1. amorphous SiO2 (4.1 OH/nm²), etch step (*O)3Si(OH) + FNO(g) → (*O)3SiF + OH(NO)(g) (FNO replacing OH), at a site where one Si atom starts bonded to O at 1.59, O at 1.61, O at 1.64, O at 1.65 Å, 1.45 nm² cell: ωB97M-V//r²SCAN+rVV10 with a CCSD(T) cluster correction (remark: r2SCAN+rVV10 missed its lab check on barriers; a lower path may exist; one patch of a glass that a learned potential made; one site of one small amorphous model; the saddle may be that of another motion; the surface is metastable, as it has a lower form) E_a from the adsorbed state 0.78 eV, relative energy of the transition state, with the separated reactants as zero 0.32 eV
2. Mn5 cluster adsorbed on clean TiC(100), lowest flat-lying form: r²SCAN+rVV10 minimum Mn–Mn distance within the cluster 2.44 Å, shortest adsorbate–C(surface) distance 1.86 Å, Σq_Bader over the cluster atoms 1.49 e, Hirshfeld-partitioned net spin moment on the supported cluster 15.3 μ_B, adhesion energy relative to the free cluster frozen in its supported geometry (positive = bound) 10.04 eV
3. hydroxylated α-phase Al2O3(0001) at 15.3 bridging OH per nm², reaction O-H* + Nb(OEt)5 → O-Nb(OEt)4* + EtOH (first ligand exchange), 1.37 nm² cell: RPBE//r²SCAN+rVV10 (remark: not checked against measurements) energy change on reactant adsorption (adsorbed minus separated) 0.74 eV, reaction energy after byproduct desorption, relative to the separated reactants 0.78 eV, reaction energy from separated reactants to separated products at the most favorable site found 0.82 eV, pre-desorption reaction energy E_rxn (vs. separated reactants) 0.56 eV, energy of desorption of the volatile reaction product 0.22 eV
4. OH/4H-SiC(0001) (1 OH on every top-layer Si), C atom (in C6H18HfN3; bonded to 3 H and N; one of 6 alike) of the adsorbed product of the step O-H* + Hf(NMe2)4 → O-Hf(NMe2)3* + HNMe2, coverage 1.02 per nm²: HSE06 ΔSCF on r²SCAN+rVV10 geometries (remark: not checked against measurements; an idealized termination; the product may have lower forms) C 1s binding-energy shift relative to gas-phase Hf(NMe2)4 (C bonded to 3 H and N), averaged over 8 atoms of this kind -0.91 eV
5. aqueous HF2⁻ cleaving the Si-Si bond of Si(NH2)3-SiH3 (silicon-rich nitride, cluster model), 3 further explicit waters, etchant at 1 mol/L, associative path: PBE0-D3(BJ)/SMD//B3LYP-D4 (remark: this method missed its lab check) relative free energy ΔG of the bond-cleaved intermediate Int3 bearing a new group on the centre at 25 °C (separated reactants taken as zero) -27.8 kJ mol⁻¹, Gibbs free energy of the fourth transition state (H transfer) relative to the separated reactants at 25 °C -2.5 kJ mol⁻¹, relative Gibbs energy of the post-reaction complex (25 °C, separated reactants as zero) -106.2 kJ mol⁻¹
6. reaction Si2H6* → 2 SiH3* on Ni/Si-terminated NiSi(111) precovered with 6.9 Cl per nm², 1.16 nm² cell: optB88-vdW//rev-vdW-DF2 (remark: the same calculation in rev-vdW-DF2 missed its lab check on clean surfaces' barriers; the surface itself rearranges; the layer rearranges into a higher form than its reference, and a lower one may exist; only an estimate, as no saddle converged; it binds differently on the clean surface) change in apparent activation energy relative to the clean surface, both measured from the gas phase 0.72 eV
7. Ir(111) (clean), band of the C-O stretch of CO bonded to Co and Ir (one mode per cell) at the reacting site after the step CoCp(CO)2 → Co(C5H5)(CO)* + CO*, 1.0 nm² cell: DFT-PBEsol (remark: such values missed their lab check in r2SCAN+rVV10; the product may have lower forms) harmonic frequency 1810 cm^-1
8. hexagonal La2O3 (P-3m1, No. 164), N dopant on an O site paired with an Al dopant on a La site, charge -1, at a 4-fold site of O, C1 but nearly Cs symmetry, local vibrational mode: the 3rd highest of 4: PBEsol at r²SCAN's lattice (remark: its lab check passed, but had no case like this) harmonic vibrational frequency 602 cm^-1
9. As on Ga's site near the interface of Al2O3 on cation-terminated In0.5Ga0.5As(001), 0.6 Å into the In0.5Ga0.5As from interface 1, the upper cation-terminated (001) face of In0.5Ga0.5As against Al2O3, at a site bonded to 2 As + 2 O, Fermi level at the VBM of In0.5Ga0.5As, against grey As and α-Ga: DFT-HSE06 (remark: one site in one model; a hybrid's energy for a metal is a doubtful reference; not checked against measurements) ΔH_f (q = +2) 1.10 eV, ΔH_f (q = -1) 3.51 eV, ΔH_f (q = -2) 5.13 eV
10. Zr diffusion along the [1-100] symmetric tilt boundary with a (11-22) boundary plane in hcp Ru: RPBE (remark: the same calculation in r2SCAN missed its lab check) segregation energy from the energetically most favorable site in bulk ruthenium (negative if exothermic) -0.55 eV
11. wurtzite AlN (P63mc), Fe on Al's site, charge 0, spin 5/2, about C3v symmetry, nucleus: Al with 4 N at 1.88 to 1.90 Å, 3.12 Å from the atom with the most spin, mean of 9 alike: DD-PBE0 on HSE06 geometries (remark: the isotropic part lacks core polarization) isotropic ²⁷Al HFCC 2.88 MHz, ²⁷Al anisotropic hyperfine constant b (A∥ = a + 2b) 0.71 MHz
12. B-Nb2O5 (C2/c, No. 15), Mo dopant on a Nb site: DD-RSH-CAM (remark: a charge may not be stable) q_min (lowest stable charge state) -3 e
13. nickel silicide Ni2Si (Pnma, No. 62), Cl interstitial, most stable site, Cl next to 4 Ni and 2 Si, Cl taken from HCl with release of H2: DFT-r2SCAN (remark: not checked against measurements; the small cell strains the interstitial, raising its energy) dissolution energy neglecting zero-point vibrations 6.99 eV, zero-point-corrected energy of solution ΔE_sol 6.99 eV
14. t-phase ZrO2 (P42/nmc) doped with 6.25% Al (cation-site basis) and 3.12% Cl (anion-site basis), stress-free, one quasi-random Zr30Al2O62Cl2 cell: HSE06 on r²SCAN+rVV10 geometries (remark: not checked against measurements) energy of the highest filled state with respect to the polar Pca2_1 phase's, with the anions as the alignment reference -0.05 eV, ΔE_C relative to the polar Pca21 phase (aligned at the anions) 0.05 eV
15. hydroxylated monoclinic HfO2(-111), with 2.3 terminal OH and 2.3 bridging OH per nm², band of the rock of CH2 bonded to C and Si (mixed with the rock of CH3 bonded to C; rock of CH2 bonded to two C; the higher in wavenumber of 2 such; one mode per cell) at the reacting site after the step O-H* + Si(nPr)Cl3 → O-Si(nPr)Cl2* + HCl, 1.3 nm² cell: rev-vdW-DF2 (remark: such values missed their lab check in r2SCAN+rVV10; the product may have lower forms) harmonic frequency 798 cm^-1
16. the reaction CH3CNCH3* → CH3NCCH2* + H* on Al-terminated Ni2Al3(10-11): r²SCAN+rVV10//rev-vdW-DF2 (remark: not checked against measurements) ΔE_rxn (species adsorbed separately) -0.12 eV